At the PBEsol level, a slab model of the (100) surface of Y₂HfGa₂ intermetallic (thickness t ≈ 14 Å (ordered-cell indices), Al substitution at the outermost Ga sites) shows a mean nearest-neighbour distance of 2.778 angstrom, a vertical distance between the top and bottom atoms of 13.19 angstrom and a substituent–host nearest-neighbor distance in the film of 2.626 angstrom. According to r²SCAN, the (010) face of La₂IrPd intermetallic [Amm2, #38] (3.9 Å slab) has a mean nearest-neighbour distance of 2.771 angstrom, a vertical distance between the film's topmost and bottommost nuclei of 2.894 angstrom and a min. internuclear distance of 2.726 angstrom. At the r²SCAN+D3(BJ) level, an atomically thin sheet of Sn₄SSe₇ [Cm, #8] (number of layers: 1) shows a mean nearest-neighbour distance of 2.674 angstrom, a vertical distance between the top and bottom atoms of 3.237 angstrom, a lattice constant a of 3.808 angstrom and a cell length b of 13.14 angstrom. According to r²SCAN, the (101̄0) face of Mo₂Zn intermetallic [P3̄m1, #164] (7.7 Å slab) has a mean nearest-neighbour distance of 2.480 angstrom, a vertical distance between the film's topmost and bottommost nuclei of 5.831 angstrom and a min. internuclear distance of 2.391 angstrom. According to r²SCAN, the (11-20) surface of CaCuZnAl [R3m] (4.2 Å film) has a mean nearest-neighbour distance of 2.578 angstrom, a vertical distance between the film's topmost and bottommost nuclei of 2.234 angstrom and a min. internuclear distance of 2.437 angstrom. According to PBEsol, the (100) surface of NpIr2Si2 [P4/nmm] (6.1 Å film) (remark: not the ground state) has a mean nearest-neighbour distance of 2.488 angstrom, a vertical distance between the film's topmost and bottommost nuclei of 4.356 angstrom and a min. internuclear distance of 2.319 angstrom. According to r²SCAN, the (100) face of Mg₂Y₂Cu intermetallic [Ibam, #72] (6.4 Å slab) has a mean nearest-neighbour distance of 2.837 angstrom, a vertical distance between the film's topmost and bottommost nuclei of 5.568 angstrom and a min. internuclear distance of 2.722 angstrom. According to r²SCAN, the (0001) face of Mg₃ZnAl₃ intermetallic [P6₃/m, #176] (11.7 Å slab) has a mean nearest-neighbour distance of 2.862 angstrom, a vertical distance between the film's topmost and bottommost nuclei of 9.788 angstrom and a min. internuclear distance of 2.831 angstrom. According to HSE06, the (112̄0) face of lithium barium indium chloride (LiBaInCl₆) [P312, #149] (9.9 Å slab) has a mean nearest-neighbour distance of 2.492 angstrom, a vertical distance between the film's topmost and bottommost nuclei of 9.274 angstrom and a min. internuclear distance of 2.272 angstrom. At the r²SCAN level, the (110) face of SrCd₂ intermetallic [Imma, #74] (6.4 Å slab) shows a mean nearest-neighbour distance of 3.048 angstrom, a vertical distance between the film's topmost and bottommost nuclei of 5.378 angstrom and a min. internuclear distance of 2.899 angstrom. According to PBEsol, a slab model of the (010) surface of gallium aluminum nitride (GaAlN₂) (thickness ≈ 8 Å, In substituted for the outermost Ga) has a mean nearest-neighbour distance of 2.026 angstrom, a vertical distance between the top and bottom atoms of 6.676 angstrom and a substituent–host nearest-neighbor distance in the film of 2.179 angstrom. At the r²SCAN level, the (110) face of MoNi₂Zn intermetallic [P4/mmm, #123] (9.3 Å slab) shows a mean nearest-neighbour distance of 2.490 angstrom, a vertical distance between the film's topmost and bottommost nuclei of 7.732 angstrom and a min. internuclear distance of 2.416 angstrom. At the r²SCAN level, the (0001) surface of Ca2Mg4Zn [R-3m] (22.2 Å film) shows a mean nearest-neighbour distance of 2.980 angstrom, a vertical distance between the film's topmost and bottommost nuclei of 20.55 angstrom and a min. internuclear distance of 2.774 angstrom. At the r²SCAN level, the (110) face of Fe₄Pt₅ intermetallic [I4/mmm, #139] (5.7 Å slab) shows a mean nearest-neighbour distance of 2.638 angstrom, a vertical distance between the film's topmost and bottommost nuclei of 3.909 angstrom and a min. internuclear distance of 2.604 angstrom. At the r²SCAN level, the (10-11) surface of YMn6Ge6 [P6/mmm] (7.7 Å film) shows a mean nearest-neighbour distance of 2.557 angstrom, a vertical distance between the film's topmost and bottommost nuclei of 7.054 angstrom and a min. internuclear distance of 2.499 angstrom. According to r²SCAN, the (010) face of honeycomb layered Na₃SbCo₂O₆ (4.5 Å slab) (remark: doubtful: the run may have ended in a false, metastable or unconverged electronic or spin state) has a mean nearest-neighbour distance of 2.064 angstrom and a vertical distance between the film's topmost and bottommost nuclei of 3.459 angstrom.